Compound; System; Method; Remark; Log10 of the defect's diffusivity in cm²/s (charge +2, at 100 °C); Log10 of the defect's diffusivity in cm²/s (charge +2, at 200 °C); Log10 of the defect's diffusivity in cm²/s (charge +2, at 300 °C); Log10 of the defect's diffusivity in cm²/s (charge +2, at 400 °C)
an O vacancy in amorphous InGaZnO4 (cooled at 3 K/ps); 168-atom sample no. 4; HSE06 + transition-state theory with r²SCAN prefactors; "a learned potential made the glass; not checked against measurements"; -29.3; -23.1; -19.0; -16.2